Simulation summary

Crystal  Case  Theory  Remark  Result
bare TiO2 anatase (101) surface  F atom (bonded to C, and to Ti of the surface) of intact adsorbed CHF3, coverage 0.86 per nm²  HSE06 ΔSCF on r2SCAN+rVV10 geometries  its lab check passed, but had no case like this  F 1s BE (vs. E_vac of the adsorbate-free surface, one-point calibration to experiment) 693.43 eV
pristine monoclinic HfO2(001)  F atom (bonded to C, and to Hf of the surface; F-C 1.48 Å, F-surface Hf 2.35 Å) of intact adsorbed hexafluorobutadiene, coverage 0.95 per nm²  r2SCAN ΔSCF on r2SCAN+rVV10 geometries  its lab check passed, but had no case like this; the surface is metastable, as it has a lower form; at best metastable, as a reacted form is lower; a bond of the surface opens  F 1s BE (vs. E_vac of the adsorbate-free surface, one-point calibration to experiment) 692.45 eV
Si0.5Ge0.5(100)-(2×1), with one Cl on each dimer atom  F atom (bonded to Si of the surface; F-surface Si 1.63 Å) of reacted F2 (split into 2 × F (on Si)), coverage 0.82 per nm²  r2SCAN ΔSCF on r2SCAN+rVV10 geometries  one random arrangement of the alloy; other products may be lower  F 1s BE (vs. E_vac of the adsorbate-free surface, one-point calibration to experiment) 691.54 eV
bare β-Ga2O3(010)  F atom (in F4Mo; bonded to Mo; F-Mo 1.82 Å) of reacted MoF6 (split into F4Mo (on Ga and O) and 2 × F (on Ga)), coverage 0.73 per nm²  PBEsol ΔSCF on r2SCAN+rVV10 geometries  its lab check passed, but had no case like this; the surface is metastable, as it has a lower form; other products may be lower; less sure, as electrons probably drifted into a level that the hole pulls down  F 1s BE (vs. E_vac of the adsorbate-free surface, one-point calibration to experiment) 691.45 eV
pristine AlN (10-10) facet  F atom (in C4F3; bonded to C; F-C 1.30 Å) of reacted hexafluorobutadiene (split into 3 × F (on Al) and C4F3 (on Al and N)), coverage 1.08 per nm²  PBEsol ΔSCF on r2SCAN+rVV10 geometries  its lab check passed, but had no case like this; other products may be lower  F 1s BE (vs. E_vac of the adsorbate-free surface, one-point calibration to experiment) 691.98 eV
Ta(110) (clean surface)  F atom (bonded to 3 Ta of the surface) of reacted HF (split into F (on Ta) and H (on Ta)), coverage 0.81 per nm²  RPBE ΔSCF on r2SCAN+rVV10 geometries  its lab check passed, but had no case like this; other products may be lower  F 1s binding energy (referenced to the Fermi level, calibrated to one measured line) 685.28 eV
Mo(110) (clean surface)  F atom (bonded to Si, and to Mo of the surface) of intact adsorbed SiMe3F, coverage 0.89 per nm²  r2SCAN ΔSCF on r2SCAN+rVV10 geometries  its lab check passed, but had no case like this; at best metastable, as a reacted form is lower  F 1s binding energy (referenced to the Fermi level, calibrated to one measured line) 686.59 eV
Si(100)-(2×1), with one F on each dimer atom  surface F atom (bonded to Si, and to Al of the adsorbate; 0.1 Å above the adsorbate-free surface's top heavy atom) beside intact adsorbed AlMe2Cl, coverage 0.85 per nm²  HSE06 ΔSCF on r2SCAN+rVV10 geometries  its lab check passed, but had no case like this; at best metastable, as a reacted form is lower  F 1s BE (vs. E_vac of the adsorbate-free surface, one-point calibration to experiment) 692.99 eV
pristine InP (110) facet  F atom (bonded to Mo; one of 6 alike) of intact adsorbed MoF6, coverage 0.68 per nm²  PBEsol ΔSCF on r2SCAN+rVV10 geometries  its lab check passed, but had no case like this; less sure, as electrons probably drifted into a level that the hole pulls down  F 1s BE (vs. E_vac of the adsorbate-free surface, one-point calibration to experiment) 689.40 eV
α-cristobalite SiO2(101) slab terminated by 2.4 Me3SiO and 2.4 OH groups per nm² of surface  F atom (in F3S; bonded to S; F-S 1.73 Å; one of 2 alike) of reacted SF4 (split into CH3F3S (with CH3 from the slab, with no bond to the surface) and F (on Si)), coverage 0.61 per nm²  r2SCAN ΔSCF on r2SCAN+rVV10 geometries  its lab check passed, but had no case like this; one of several forms of this termination; other products may be lower  F 1s BE (vs. E_vac of the adsorbate-free surface, one-point calibration to experiment) 689.99 eV
clean (0001) surface of β-Si3N4  F atom (in C4F5; bonded to C, and to Si of the surface) of reacted octafluorocyclobutane (split into C4F5 (on N and Si) and 3 × F (on Si)), coverage 0.67 per nm²  PBEsol ΔSCF on r2SCAN+rVV10 geometries  its lab check passed, but had no case like this; the surface is metastable, as it has a lower form; other products may be lower  F 1s BE (vs. E_vac of the adsorbate-free surface, one-point calibration to experiment) 693.47 eV
hydroxylated wurtzite ZnO(10-10), with 3.0 terminal OH, 3.0 bridging OH and 3.0 H2O per nm² of surface  F atom (in F6Mo; bonded to Mo, and to Zn of the surface; one of 3 alike) of reacted MoF6 (turned into F6MoO (with O from the slab, on Zn)), coverage 0.75 per nm²  HSE06 ΔSCF on r2SCAN+rVV10 geometries  its lab check passed, but had no case like this; other products may be lower  F 1s BE (vs. E_vac of the adsorbate-free surface, one-point calibration to experiment) 689.01 eV
amorphous Al2O3 with 7.2 F per nm²  F atom (bonded to C; F-C 1.35 Å) of intact adsorbed hexafluorobutadiene, coverage 0.90 per nm²  r2SCAN ΔSCF on r2SCAN+rVV10 geometries  its lab check passed, but had no case like this; one small patch, and a learned potential made the glass; the surface is metastable, as it has a lower form  F 1s BE (vs. E_vac of the adsorbate-free surface, one-point calibration to experiment) 693.87 eV